Calculated properties

CaMnF6 [Fm-3m]
functional: PET-OMat-S (machine-learned potential)
VRH shear modulus G: 26.35 GPa
E_Hill: 68.89 GPa
elastic stiffness coefficient c11: 153.9 GPa
elastic stiffness coefficient c12: 12.46 GPa
elastic stiffness coefficient c44: 11.60 GPa
ν_VRH: 0.307

Bi₈PdRh₂Zn [I4/mmm]
functional: r2SCAN
VRH shear modulus G: 22.81 GPa
E_Hill: 62.32 GPa
ν_VRH: 0.366
longitudinal sound velocity vl (polycrystalline): 3.153 km/s
vt (polycrystal): 1.448 km/s
θD^el: 163.8 K